Computed values

formula, space group, system, method, remark, surface energy γ [J/m2], experiment
orthorhombic Ag2SO4, Fddd, "(010) surface, 8.5 Å film", LDA, doubtful: it includes the strain energy of another functional's geometry, 0.6, -
(010)-oriented wolframite-type ZnWO4 surface, -, thickness t = 11.4 Å, CHGNet 0.3.0 (machine-learned potential), -, 0.3, -
(110)-oriented cubic Ga2 Li1 Ru1 surface, "Fm-3m, No. 225", thickness t = 4.3 Å, PBE, -, 0.9, -
(100)-oriented tetragonal Nb1 S2 surface, "P42/mnm, No. 136", thickness t = 6.0 Å, LDA, doubtful: it includes the strain energy of another functional's geometry, 0.1, -
(0001)-oriented α-Sc surface, -, thickness t = 10.2 Å, LDA, -, 1.5, -
rock-salt NaCl, Fm-3m, "(110) surface, 10.1 Å film", PET-OMat-S (machine-learned potential), -, 0.3, "NaCl (Fm-3m): surface energy = 0.3 J/m² (in air, splitting)"
HfTa2C3, P-3m1, "(10-10) surface, 8.3 Å film", PET-MAD-S 1.6 (machine-learned potential), -, 4.0, -
(100)-oriented tetragonal Al1 Na1 Si1 surface, "P4/nmm, No. 129", thickness t = 4.1 Å, AM05, doubtful: it includes the strain energy of another functional's geometry, 0.8, -
(11-20)-oriented rhombohedral Cl1 H1 Li2 surface, "R-3m, No. 166", thickness t = 5.0 Å, PBE, doubtful: it includes the strain energy of another functional's geometry, 0.4, -
(11-20)-oriented CuPt-type InGaAs2 surface, -, thickness t = 8.3 Å, SCAN, doubtful: it includes the strain energy of another functional's geometry, 0.6, -
Fe4Ni, C2/m, "(100) surface, 17.5 Å film", MACE-MPA-0 (machine-learned potential), -, 2.8, -
(110)-oriented tetragonal O2 Si1 surface, "I-4, No. 82", thickness t = 6.3 Å, PBE, -, 1.6, "O2 Si1 (amorphous): mean surface energy = 0.259 J/m² (296 K, surface in air, HF solution calorimetry)"
(11-20)-oriented rhombohedral As1 Ga1 In1 P1 surface, "R3m, No. 160", thickness t = 8.3 Å, PBEsol, doubtful: it includes the strain energy of another functional's geometry, 0.7, -
(001)-oriented theta-Al2O3 surface, -, thickness t = 5.5 Å, PBE, -, 0.9, Al2O3 (phase not stated): mean surface energy = 0.905 J/m² (polycrystal)
rutile TiO2, P42/mnm, "(001) surface, 7.4 Å film", PW91, -, 1.7, "TiO2 (rutile, P42/mnm): mean surface energy = 2.2 J/m² (anhydrous surface)"
(0001)-oriented beta-Si3N4 surface, -, thickness t = 5.8 Å, LDA, -, 3.2, "Si3N4 (phase not stated): mean surface energy = 1.8 J/m² (powder, clean, not oxidised)"
(110)-oriented tetragonal Cu1 Ru2 Ti1 surface, "P4/mmm, No. 123", thickness t = 4.3 Å, PBEsol, -, 2.1, -
(11-20)-oriented wurtzite MgTe surface, -, thickness t = 11.4 Å, PBEsol, -, 0.3, -
(11-20)-oriented rhombohedral Al4 Cu1 Ru1 surface, "R-3m, No. 166", thickness t = 4.1 Å, vdW-DF2, doubtful: it includes the strain energy of another functional's geometry, 1.2, -
TiO, P-62m, "(10-10) surface, 11.4 Å film", PBE, doubtful: it includes the strain energy of another functional's geometry, 2.1, -
(11-20)-oriented rhombohedral C1 N1 Ti2 surface, "R-3m, No. 166", thickness t = 9.1 Å, PET-OMAD-S (machine-learned potential), -, 3.5, -
CoSn2, I4/mcm, "(101) surface, 10.2 Å film", r2SCAN+rVV10, -, 1.0, -
(110)-oriented tetragonal Au2 Ti1 surface, "I4/mmm, No. 139", thickness t = 7.2 Å, MACE-MPA-0 (machine-learned potential), -, 1.1, -
(11-20)-oriented rhombohedral As2 Ga5 P1 Sb2 surface, "R3m, No. 160", thickness t = 6.2 Å, PET-OMat-S (machine-learned potential), -, 0.5, -
(110)-oriented monoclinic Re2 W5 surface, "C2/m, No. 12", thickness t = 8.6 Å, EAM (force field), -, 2.6, -
(010)-oriented MnP-type NiSi surface, "Pnma, No. 62", thickness t = 10.2 Å, CHGNet 0.3.0 (machine-learned potential), -, 1.3, -
Mo, Im-3m, "(110) surface, 6.6 Å film", PBE, -, 2.9, "Mo (bcc, Im-3m): mean surface energy = 2.2 J/m²"
ScInN2, R-3m, "(11-20) surface, 6.6 Å film", PBEsol, doubtful: it includes the strain energy of another functional's geometry, 2.1, -
Ga3AlN4, P3m1, "(11-20) surface, 7.9 Å film", AM05, doubtful: it includes the strain energy of another functional's geometry, 2.0, -
(111)-oriented cubic Fe surface, "Fm-3m, No. 225", thickness t = 15.7 Å, LDA, doubtful, 3.4, Fe (Im-3m): mean surface energy = 1.95 J/m² (in ultra high vacuum or helium)
(100)-oriented orthorhombic Ge1 Si1 W1 surface, "Cmmm, No. 65", thickness t = 7.0 Å, PBE, -, 1.9, -
(111)-oriented cubic Ca1 Cl2 surface, "Fm-3m, No. 225", thickness t = 7.6 Å, r2SCAN, -, 0.2, -